Calculated properties

We ran r2SCAN+rVV10 on a w-AlN(0001) capacitor with RuO2-terminated SrRuO3(001) electrodes under short-circuit boundary conditions (8 cation planes thick, cubic perovskite SrRuO3 strained to fit the film, single domain, at the interface that the polarization points away from) (remark: not checked against measurements; an electrode reconstructed; an interface reacted) and found that its number of contacts per unit area between film N and electrode Ru atoms is 13.3 per nm², its shortest N(film)–Ru(electrode) distance is 1.73 Å, its average N–Ru contact length (N in the film, Ru in the electrode) is 1.99 Å, its number of contacts per unit area between film Al and electrode O atoms is 13.3 per nm², its shortest Al(film)–O(electrode) distance is 1.77 Å and its average Al–O contact length (Al in the film, O in the electrode) is 1.81 Å.